Calculated properties

Calculations on the point defect Sn_Al in rhombohedral AlLaO3 (in its lowest form at each charge) with HSE (remark: rough, as the host's stress is far from linear; it may have changed its form; a charge isn't stable at this strain; not checked against measurements) yield a (+1/-1) charge transition level above the VBM at +1% strain under uniaxial stress along [100], most favorable defect orientation of 5.168 eV.